Compound & Case & Method & Remark & Isotropic ⁶⁹Ga hyperfine coupling a [MHz] & Axial ⁶⁹Ga hyperfine coupling b (A∥ = a + 2b) [MHz] \\
\hline
gallium(III) nitride & Cu$_\text{Ga}$ center, charge +1, spin 3/2, about C3v symmetry, nucleus: Ga with 4 N at 1.93 to 1.98 Å, 3.2 Å from the atom with the most spin, mean of 3 alike & r2SCAN on HSE06 geometries & the isotropic part lacks core polarization; in a test radical the isotropic part was over 25% off the all-electron value & -22.0 & 1.13 \\